Task: estimate the r2SCAN+rVV10 result for Al(111) deposited on SrF2(111) (remark: this method failed a lab check: work of separation).
Answer: work per unit area to separate the interface into two free surfaces 0.397 J/m^2

Q: What does r2SCAN+rVV10 give for NbRu(111) deposited on MoP2(111)?
A: The work per unit area to separate the interface into two free surfaces is 4.10 J/m^2, the minimum distance across the interface d_min is 2.30 angstrom and the contact potential across the interface is -0.386 eV.